DFT results

Task: estimate the TASK result for a neutral H$_{i}$ center in Al1 In2 Zr3 in P4/mmm (24-atom simulation cell).
Answer: average DOS within approximately ±0.4 eV of the Fermi level 0.503 states/eV per atom